First-principles data

According to r²SCAN+U, NaNi₃O₆ (sodium nickel oxide) (space group C2/m, No. 12) (remark: the magnetic order is undecided) has a net magnetization of 0.10 μB per atom.